Compound & Space group & Case & Method & Remark & Result \\
\hline
gaseous Zn(NH2)2 & - & name: diamidozinc & binary-encounter-Bethe (BEB) theory on Hartree-Fock orbitals with an ωB97M-V threshold & not checked against measurements & total electron-impact ionization cross section at 10 eV 0.0906 Å²; total electron-impact ionization cross section at 12 eV 0.555 Å²; total electron-impact ionization cross section at 15 eV 1.36 Å²; total electron-impact ionization cross section at 20 eV 2.89 Å²; total electron-impact ionization cross section at 30 eV 5.18 Å²; total electron-impact ionization cross section at 50 eV 7.33 Å² \\
bare TiN(100) & - & reaction [C2H6N]* + Ru(dmbd)(CO)3 → [C2H6N]Ru(dmbd)(CO)2* + CO (Ru(dmbd)(CO)3 = tricarbonyl(2,3-dimethylbutadiene)ruthenium) at a full inhibitor layer of bis(dimethylamino)dimethylsilane (bound by SiMe2(NMe2)2 → SiC4H12N* + C2H6N*; 1.1 per nm²), 1.78 nm² cell & r²SCAN+rVV10 & not checked against measurements & reaction energy between isolated reactants and isolated products 0.65 eV \\
reaction PhEt* + O* → cyclo[C(CHCH3)CHCHCHCHCH]* + OH* on Ru(10-11) & - & PhEt: ethylbenzene & RPBE//rev-vdW-DF2 & not checked against measurements & surface reaction energy ΔE, each adsorbate in its own cell 0.09 eV \\
amorphous Al2O3 between Mo(110) electrodes with 6.2 more O per nm² & - & O atom (bonded to 3 Al at 1.95 to 2.02 Å and 2 Mo at 2.41 to 2.50 Å; 2.7 Å from the defect's centre; 2.2 Å into the amorphous Al2O3 from the electrode's outer plane) at an O vacancy (1.2 Å outside the electrode's outer plane) in a stack & r²SCAN ΔSCF & atoms' shifts narrowly missed their lab check; one small model of the interface; the stack has a lower, rebuilt form & O 1s core-level shift relative to the same atom in the defect-free structure 0.03 eV \\
[Ag(C3H4N2)(OH)] in water & - & linear, singlet, ligand bound by 1 ring N, protonated at ring N; ligand, in any protonation state: pyrazole & ωB97M-V/SMD//B3LYP-D4 with no outer waters & - & IAO partial charge of Ag 0.65 e; intrinsic atomic orbital charge on the pyrazole ligand 0.16 e; intrinsic atomic orbital (IAO) charge of the hydroxo ligand -0.80 e; net atomic charge of the most positive H from IAO population analysis 0.377 e \\
SnO2(110) (rutile, initially clean) following 1:2 O-to-Cl exchange of 0.8 O/nm² & - & reaction O(surface) + Cl2(g) → 2 Cl(surface) + 1/2 O2(g), lateral cell area of 1.29 nm² & r²SCAN+rVV10 & not checked against measurements; sensitive to the slab's thickness & ΔE_r averaged over coverage from 0 to this value -1.76 eV \\
alpha-germanium(II) selenide & - & Ru_i & G₀W₀@r²SCAN + r²SCAN+rVV10 relaxation energies & a lower state may be missing; less sure for a partly filled d or f shell; not converged with the cell's size; not checked against measurements & transition level ε(+2/0) measured from the VBM 0.62 eV \\
Ni2ZrSn & Fm-3m & structure optimized with r2SCAN & LAK + Boltzmann transport with a constant mean free path & the same calculation in r2SCAN missed its lab check & ordinary Hall coefficient R_0 in the weak-field limit at 295 K (negative for electron-like carriers) 3.44 ×10⁻¹⁰ m³/C \\
wurtzite Al0.67Sc0.33N co-doped with Zn (4.17% of cation sites) and Si (4.17% of cation sites) & - & 0 GPa, Al28Sc16Si2Zn2N48 quasirandom supercell, single configuration, one polar domain & r²SCAN+rVV10 & not checked against measurements & second-order elastic constant C11 306 GPa; second-order elastic constant C12 148 GPa; second-order elastic constant C13 134 GPa; second-order elastic constant C33 209 GPa; second-order elastic constant C44 97 GPa \\
La-substituted Ga0.75Sc0.25N in the layered hexagonal phase, kept flat, with La at 2.08% cation-site occupancy & - & fully relaxed Ga35Sc12LaN48 supercell, one special quasi-random structure & DFT-LDA & not checked against measurements & a-axis lattice constant 3.410 Å; lattice parameter c 4.537 Å \\
the reaction Al(CH3)I2* → Al(CH3)I* + I* on Cu(111) & - & - & RPBE//rev-vdW-DF2 & - & barrier height from the adsorbed reactant to the transition state 0.05 eV; E_TS relative to the gas-phase reactant -0.81 eV \\
near-interface oxygen vacancy in a-HfO2/a-SiO2 & - & a-HfO2, 2.7 Å from interface 1, 3-Hf-bonded site, E_F at a-HfO2 VBM, chemical potential from the O2 molecule & HISS & one site in one model; not converged with the cell's size; not checked against measurements & formation energy of the +1 charge state 1.96 eV \\
the reaction CH3OH* → CH2OH* + H* on Mo(110) precovered with 10.7 F per nm² & - & 1.12 nm² cell & rev-vdW-DF2 & this method missed its lab check on clean surfaces' barriers; the layer has a lower arrangement that the search missed; the barrier may be too high, as the path starts above the reactants' lowest state; counts from the reactant's rearranged layer; the top may be too high, as its layer is in a higher form than the reactant's; any barrier to entering the layer is left out & E_TS relative to the gas-phase reactant 0.13 eV \\
Si(001)-(2×1):H surface (termination intact outside the sites involved) & - & band of the bend of SiH bonded to Ge and two Si (2 modes per cell) at the reacting site after the step Si2H6(g) → Si2H5* + H* (at the two atoms of one dimer (bare Si and bare Ge)), lateral cell size 2.4 nm² & r²SCAN+rVV10 & the product may have lower forms & harmonic freq. (intensity-weighted avg.) 620 cm^-1; harmonic wavenumber after deuteration (H → D) 460 cm^-1 \\
dissociative electron attachment to gas-phase WH2F yielding WHF⁻ + H & - & - & CCSD(T)//ωB97X-D3(BJ) & not checked against measurements; a ground state's spin is unsure & reaction threshold energy from thermochemistry at 0 K 1.76 eV \\
elementary step WOCl4* + * → WOCl3* + Cl* on W(110) & - & - & harmonic transition-state theory on RPBE//rev-vdW-DF2 & it probably has a faster way to split; no saddle, as the path falls straight to the products & log10(k_rev/s⁻¹) at 300 °C, per site at unit coverages 0.9; log10 of the reaction probability per gas-surface collision at 300 °C 0.0 \\
the gas-phase ligand exchange Pt(MeCp)(CH3)3 + SiH2Cl2 → PtH(MeCp)(CH3)2 + SiHCl2CH3 & - & - & PBE0-D3(BJ)//ωB97X-D3(BJ) & not checked against measurements & ΔH_rxn at 298 K -75.0 kJ/mol \\
perovskite modification of YScO3 & - & Pnma (No. 62), unstressed, pseudo-cubic axes ordered a ≤ b ≤ c & DFT-LDA & not checked against measurements & avg. ∠M–X–M (X = anion linking MX₆ octahedra) 139.7 degrees; max(abs(α − 90°), abs(β − 90°), abs(γ − 90°)) 3.1 degrees \\
platinum monosilicide & Pnma & vacancies created by randomly removing Si atoms, 6.0 defects per 100 lattice sites, i.e. 12% of the Si sublattice & GGA-PBEsol & the perfect host distorts too; part may come from the host's own distortion; a cell changed shape, which a film might not allow & root-mean-square displacement of atoms from their ideal lattice positions 0.13 Å; largest principal strain against the perfect crystal at equal volume (in any cell, uncertain by up to 2 points) 3.2 % \\
CO2/RuSi(110) (CsCl-type, Ru/Si-terminated) & - & - & detailed balance with unit sticking on r²SCAN+rVV10//rev-vdW-DF2 & the same calculation in rev-vdW-DF2 missed its lab check on binding energies & log10(k_des/s⁻¹) at 200 °C 11.7; log10(k_des/s⁻¹) at 300 °C 12.0; log10(k_des/s⁻¹) at 400 °C 12.2 \\
aqueous cleavage of the Si-O bond of SiF-O at a corner of the cage Si4O6, whose other corners bear H (a cluster model of SiO2) by acid hydrolysis with H3O⁺ & - & with 3 extra explicit water molecules and 1 M etchant, via an associative route & r²SCAN-D4/SMD//B3LYP-D4 & this method missed its lab check; probably too high, as the hydronium must stay beside the bond & free energy of the pre-reaction complex with respect to the isolated reactants at 25 °C 36.2 kJ/mol; G_rel of the Si–O bond-forming, H-transfer transition state TS1 (25 °C, zero at separated reactants) 55.5 kJ/mol; Gibbs free energy of the first intermediate (adduct) relative to the separated reactants at 25 °C 48.7 kJ/mol; G(TS2) − G(separated reactants) for the Si–O bond-forming and H-transfer step at 25 °C 59.7 kJ/mol; Gibbs free energy of the second intermediate (adduct) relative to the separated reactants at 25 °C 45.6 kJ/mol; G_rel of the 3rd TS (H transfer, T = 25 °C, zero at separated reactants) 47.2 kJ/mol \\
reaction Y(SH)2(g) + e⁻ → Y(SH)(g) + SH⁻(g) & - & - & r²SCAN-D4//ωB97X-D3(BJ) & not checked against measurements & reaction threshold energy from thermochemistry at 0 K 1.74 eV \\
neutral Ba atom interacting with a neutral Lu atom in vacuum & - & lowest electronic state found, relative to the separated-atom limit & scalar-relativistic LDA & not checked against measurements & interaction energy ΔE_int at 0.4 Å 8421.9 eV; interaction energy ΔE_int at 0.45 Å 5793.0 eV; interaction energy ΔE_int at 0.5 Å 4119.0 eV; interaction energy ΔE_int at 0.6 Å 2234.9 eV; interaction energy ΔE_int at 0.7 Å 1266.6 eV; interaction energy ΔE_int at 0.8 Å 746.8 eV \\
In-Ga-Zn oxide (amorphous, 10:1:1 metal atomic ratio) & - & O atom (bonded to 2 In and 1 Ga; 3.20 Å from the defect) at an O vacancy (charge 0; the missing O was bonded to 2 In and 1 Ga; nearest metals Ga at 1.8 Å, In at 2.1 Å, In at 2.6 Å, In at 3.1 Å and In at 3.2 Å) & r²SCAN & not checked against measurements; a learned potential made the glass; it may ionize in a larger cell; with the core hole its sign may differ & O 1s binding energy shift in the initial-state approximation, relative to the O mean in the pristine film -0.14 eV; initial-state oxygen 1s core-electron binding energy minus that of the same atom without the defect 0.00 eV \\
the gas-phase reaction Bi(NEt2)3 → Bi(NHEt)(NEt2)2 + C2H4 & - & - & ωB97M-V//PBE0-D3(BJ) & not checked against measurements & enthalpy of reaction at 298 K 74.6 kJ/mol; Gibbs free energy of reaction at 298 K and 1 bar 24 kJ/mol; Gibbs free energy of reaction at 500 K and 1 bar -12 kJ/mol; Gibbs free energy of reaction at 700 K and 1 bar -47 kJ/mol \\
the aqueous cleavage of the Si-N bond of Si(NHSiH3)2F-NHSiH3 (a cluster model of silicon nitride) by H2SO4 & - & 3 further explicit waters, etchant at 1 mol/L, its parts already together, associative path & B3LYP-D4/C-PCM & this method missed its lab check; another path, with a much lower barrier, may be taken instead; ωB97M-V's Si-N barriers are far below those from measured etch rates & Gibbs free energy rise ΔG (25 °C, between the two barrier-defining points of ωB97M-V) 23.8 kJ/mol \\
uncovered (-111) face of HfO2 in the monoclinic phase & - & recoil ejection of Hf from the surface, hafnium at a depth of 0.91 Å from the slab's highest atom, attached through 6 Hf–O bonds, recoiling perpendicularly outward, 0 K, 1.31 nm² cell & r²SCAN & not checked against measurements & energy required to fully detach neutral Hf without re-optimisation of any atomic positions 24.62 eV \\
gas-phase reaction HF + Si(NH2)3 → H + SiF(NH2)3 & - & second reactant: a molecular model of a K centre, which is a threefold Si with an unpaired electron; surface modeled: silicon nitride & CCSD(T)//ωB97X-D3(BJ) & not checked against measurements & ΔH‡ (298 K, doublet path, vs. separated reactants) 47.2 kJ/mol \\
vapor-phase conversion of In(CH3)3 and AlH(CH3)2 into InH(CH3)2 and Al(CH3)3 by exchange of ligands & - & - & ωB97M-V//ωB97X-D3(BJ) & not checked against measurements & ΔH_rxn at 298 K -25.4 kJ/mol; ΔG_r at 1 bar and 100 °C -20.5 kJ/mol; ΔG_r at 1 bar and 200 °C -19.4 kJ/mol; ΔG_r at 1 bar and 300 °C -18.4 kJ/mol; ΔG_r at 1 bar and 400 °C -17.4 kJ/mol \\
clean GaN(10-10) slab & - & - & r²SCAN ΔSCF on r²SCAN+rVV10 geometries & its lab check passed, but had no case like this & bulk-like N 1s binding energy at about 5 Å depth (vacuum-level reference, calibrated using one measured line) 401.79 eV \\
a-SiO2 (4.1 OH/nm²) & - & full inhibitor layer of FC6H4NH2 (bound by FC6H4NH2 + OH* → C6H5NF* + H2O), inhibitor coverage 3.4 nm⁻² (molecules), 1.45 nm² cell & r²SCAN+rVV10 & one patch of a glass that a learned potential made; the full layer is unfavourable at 200 °C and 100 Pa; the slab has a lower form; this layer may not form & highest occupied state of the slab referenced to the vacuum level -5.61 eV; vacuum-referenced conduction band minimum (CBM) of the slab -2.25 eV \\
Ga-Zn-O in the amorphous phase (Ga:Zn at. ratio 1:1) & - & Zn atom (bonded to 4 O; 3.61 Å from the defect) at interstitial H (charge -1; as a hydroxyl; nearest metals Zn at 2.3 Å, Ga at 2.3 Å, Ga at 2.5 Å, Ga at 3.2 Å and Zn at 3.3 Å) & r²SCAN & not checked against measurements; a learned potential made the glass; it may ionize in a larger cell; metals trap two of the electrons, and in HSE06 such forms are almost never as stable as charge +1; includes a lasting rearrangement of the glass; without the cell's charged background, about 0.2 eV higher per unit of positive charge; with the core hole its sign may differ & Zn 1s binding energy shift in the initial-state approximation, relative to the Zn mean in the pristine film 0.08 eV; initial-state zinc 1s core-electron binding energy minus that of the same atom without the defect 0.21 eV \\